* monoclinic Mn2Cl2BrI [Cm], neutral Cl vacancy (site 1 of 2), 24-atom supercell: r2SCAN+rVV10 net spin magnetic moment per cell 1 μ_B, largest local spin magnetic moment μ_spin 4.580 μ_B
* Ti4MnAu3 [P4/mmm], neutral Ti-on-Au antisite (12-fold site), 32-atom cell: DFT-PBEsol (remark: doubtful) net spin magnetic moment per cell 1.309 μ_B, largest local spin magnetic moment μ_spin 0.125 μ_B
* InVO4-V, Te-on-vanadium substitution, sublattice concentration 1/4: DFT-r2SCAN net spin magnetic moment per cell 1 μ_B, largest local spin magnetic moment μ_spin 0.331 μ_B
* monoclinic MgCd2Te3 [P21], neutral Cd vacancy (site 1 of 2), 24-atom supercell: DFT-HSE06 (remark: doubtful) net spin magnetic moment per cell 2 μ_B
* Na3POS3 [Cmc21], neutral P interstitial, 32-atom cell: DFT-r2SCAN net spin magnetic moment per cell 1 μ_B, largest local spin magnetic moment μ_spin 0.248 μ_B
* tetragonal Ba2OTe [P4/nmm], Sb-on-Te substitution, 12.5% Sb-doped: HLE16 net spin magnetic moment per cell 1.001 μ_B, largest local spin magnetic moment μ_spin 0.343 μ_B
* rhombohedral ScIn3GaN5 [R3m], neutral In vacancy (site 2 of 3), 30-atom supercell: mBEEF net spin magnetic moment per cell 2.999 μ_B, largest local spin magnetic moment μ_spin 0.626 μ_B
* tetragonal SrBeAsH [P4/nmm], neutral As antisite on the Be site, 32-atom supercell: LAK (remark: doubtful) net spin magnetic moment per cell 0.259 μ_B, largest local spin magnetic moment μ_spin 0.047 μ_B
* Sr2In4O7N [Pma2], middle pair: DFT-PBEsol net spin magnetic moment per cell 2 μ_B, largest local spin magnetic moment μ_spin 0.691 μ_B
* tetradymite-type Sb2SeTe2 [R-3m], W substituting for Sb, 1 in 14: optB88-vdW (remark: doubtful: the moment doesn't fit the electron count, so bands are partly filled on this k-mesh) net spin magnetic moment per cell 2.83 μ_B, largest local spin magnetic moment μ_spin 1.871 μ_B
* beta-Cu3V2O8, Ag-on-Cu substitution (site 2 of 2), sublattice concentration 1/6: r2SCAN+rVV10 (remark: not the ground state) net spin magnetic moment per cell 6 μ_B, largest local spin magnetic moment μ_spin 0.682 μ_B
* rhombohedral In7P2As4Sb [R3m], neutral In vacancy (site 1 of 7), 42-atom supercell: DFT-PBEsol (remark: doubtful: it relaxed to a cell whose proportions differ from the given one's by over 8%) net spin magnetic moment per cell 0.778 μ_B, largest local spin magnetic moment μ_spin 0.152 μ_B